DFT results

| Compound | System | Method | Remark | Result |
|---|---|---|---|---|
| loss of one H atom from adsorbed CH₃CH₂I to the Mo(110) surface, leaving CH₂CH₂I* and H*, at an oxygen precoverage of 10.7 atoms per nm² | 1.12 nm² cell | rev-vdW-DF2 | the layer has a lower arrangement that the search missed; the barrier may be too high, as the path starts above the reactants' lowest state; the layer rearranges into a higher form than its reference, and a lower one may exist; further bonds break past the saddle | C-H distance in the transition state (breaking bond) 1.63 Å; magnitude of the transition state's imaginary frequency (rigid slab) 786 cm-1; net Bader charge on the adsorbate in the transition state -0.17 e; zero-point correction to the forward barrier -0.14 eV |
| step from cyclo[CCHCHCHCH]* and O* (initial state) to cyclo[CCCHCHCH]* and OH* (final state) on the Ir(100) facet | - | rev-vdW-DF2 | - | C-H distance in the transition state (breaking bond) 1.51 Å; H-O distance in the transition state (forming bond) 1.14 Å; magnitude of the transition state's imaginary frequency (rigid slab) 857 cm-1; net Bader charge on the adsorbate in the transition state -0.89 e; zero-point correction to the forward barrier -0.13 eV |
| the reaction CH3CH2CH2* → CH3CHCH2* + H* on Al-terminated Ni2Al3(10-11) | - | rev-vdW-DF2 | - | C-H distance in the transition state (breaking bond) 2.03 Å; magnitude of the transition state's imaginary frequency (rigid slab) 226 cm-1; net Bader charge on the adsorbate in the transition state -0.84 e; zero-point correction to the forward barrier -0.15 eV |
| the reaction CH3* → CH2* + H* on Al-terminated D023-ZrAl3(110) | - | rev-vdW-DF2 | - | C-H distance in the transition state (breaking bond) 1.62 Å; magnitude of the transition state's imaginary frequency (rigid slab) 1305 cm-1; net Bader charge on the adsorbate in the transition state -1.45 e; zero-point correction to the forward barrier -0.15 eV |
| reaction Ni(tmeda)* → Ni(CH3N(CH3)CH2CHN(CH3)CH3)* + H* on Ni/Si-terminated NiSi(010) (axes b < a < c) | tmeda: tetramethylethylenediamine | rev-vdW-DF2 | the barrier may be too low, as DFT didn't follow the whole path; the barrier may be far too high, as the path may not begin at the reactant's lowest pose | C-H distance in the transition state (breaking bond) 1.88 Å; magnitude of the transition state's imaginary frequency (rigid slab) 395 cm-1; net Bader charge on the adsorbate in the transition state 0.13 e; zero-point correction to the forward barrier -0.23 eV |
| the reaction CH3C(CH2)CH3* → CH3C(CH)CH3* + H* on Al/Ru-terminated RuAl(110) | - | rev-vdW-DF2 | - | C-H distance in the transition state (breaking bond) 1.60 Å; magnitude of the transition state's imaginary frequency (rigid slab) 782 cm-1; net Bader charge on the adsorbate in the transition state -0.62 e; zero-point correction to the forward barrier -0.13 eV |
| the reaction Ru(C6H6)(chd)* + O* → Ru(cyclo[CH2CHCHCHCHCH])(C6H6)* + OH* on Ru(10-15) precovered with 5.9 O per nm² | 1.69 nm² cell, chd: 1,3-cyclohexadiene | rev-vdW-DF2 | the barrier may be far too high, as the path may not begin at the reactant's lowest pose; the layer rearranges into a higher form than its reference, and a lower one may exist; the search may have missed a lower arrangement of the layer | C-H distance in the transition state (breaking bond) 1.40 Å; H-O distance in the transition state (forming bond) 1.21 Å; magnitude of the transition state's imaginary frequency (rigid slab) 1213 cm-1; net Bader charge on the adsorbate in the transition state -0.72 e; zero-point correction to the forward barrier -0.16 eV |
| reaction Ni(iPr-dad)2* → Ni(CH3CH(CH2)NCHCHNCH(CH3)CH3)(iPr-dad)* + H* on Al-terminated NiAl(100) | iPr-dad: 1,4-diisopropyl-1,4-diazabutadiene | rev-vdW-DF2 | - | C-H distance in the transition state (breaking bond) 1.55 Å; magnitude of the transition state's imaginary frequency (rigid slab) 1372 cm-1; net Bader charge on the adsorbate in the transition state -3.10 e; zero-point correction to the forward barrier -0.19 eV |
| reaction Cu(P(CH3)3)(Cp)* → Cu(cyclo[CCHCHCHCH])(P(CH3)3)* + H* on Al-terminated θ-CuAl2(001) precovered with 21.9 Cu per nm² | 1.83 nm² cell | rev-vdW-DF2 | the layer has a lower arrangement that the search missed; the surface itself rearranges; the layer is metastable | C-H distance in the transition state (breaking bond) 1.73 Å; magnitude of the transition state's imaginary frequency (rigid slab) 1068 cm-1; net Bader charge on the adsorbate in the transition state -0.30 e; zero-point correction to the forward barrier -0.18 eV |
| CH₃CH₂OH* → CH₃CHOH* + H* on Rh(111) already carrying 3.0 × 10¹⁴ PF₃/cm² | 1.01 nm² cell | rev-vdW-DF2 | - | C-H distance in the transition state (breaking bond) 1.50 Å; magnitude of the transition state's imaginary frequency (rigid slab) 886 cm-1; net Bader charge on the adsorbate in the transition state 0.10 e; zero-point correction to the forward barrier -0.17 eV |
| reaction CH3* → CH2* + H* on Si-terminated NiSi2(111) precovered with 5.2 CH3 per nm² | 1.15 nm² cell | rev-vdW-DF2 | - | C-H distance in the transition state (breaking bond) 1.71 Å; magnitude of the transition state's imaginary frequency (rigid slab) 688 cm-1; net Bader charge on the adsorbate in the transition state -1.04 e; zero-point correction to the forward barrier -0.15 eV |
| reaction Sc(MeCp)3* → Sc(cyclo[C(CH2)CHCHCHCH])(MeCp)2* + H* on Al/Sc-terminated Al3Sc(111) precovered with 15.3 Al per nm² | 2.03 nm² cell | rev-vdW-DF2 | the surface itself rearranges | C-H distance in the transition state (breaking bond) 1.62 Å; magnitude of the transition state's imaginary frequency (rigid slab) 1080 cm-1; net Bader charge on the adsorbate in the transition state -1.02 e; zero-point correction to the forward barrier -0.19 eV |
| CH₂CHCHCH* → CHCHCHCH* + H* on Hf/N-terminated HfN(100) | - | rev-vdW-DF2 | - | C-H distance in the transition state (breaking bond) 1.79 Å; magnitude of the transition state's imaginary frequency (rigid slab) 758 cm-1; net Bader charge on the adsorbate in the transition state -1.74 e; zero-point correction to the forward barrier -0.12 eV |
| reaction Ti(C6H6)2* → Ti(cyclo[CCHCHCHCHCH])(C6H6)* + H* on Si-terminated C54-TiSi2(111) precovered with 1.7 C6H6 per nm² | 1.82 nm² cell | rev-vdW-DF2 | the barrier may be too low, as DFT didn't follow the whole path | C-H distance in the transition state (breaking bond) 1.37 Å; magnitude of the transition state's imaginary frequency (rigid slab) 315 cm-1; net Bader charge on the adsorbate in the transition state -0.33 e; zero-point correction to the forward barrier -0.15 eV |
| CH₂CH₂NH₂* → CHCH₂NH₂* + H* on Co/Si-terminated CoSi₂(110) | - | rev-vdW-DF2 | - | C-H distance in the transition state (breaking bond) 1.79 Å; magnitude of the transition state's imaginary frequency (rigid slab) 657 cm-1; net Bader charge on the adsorbate in the transition state -0.74 e; zero-point correction to the forward barrier -0.15 eV |
| splitting of surface-bound CHCCHCC into surface-bound CCCHCC and H on the Al/Co-terminated (110) face of CoAl already carrying 14.3 adsorbed aluminum atoms per square nanometer | 0.91 nm² cell | rev-vdW-DF2 | the surface itself rearranges | C-H distance in the transition state (breaking bond) 1.76 Å; magnitude of the transition state's imaginary frequency (rigid slab) 1050 cm-1; zero-point correction to the forward barrier -0.16 eV |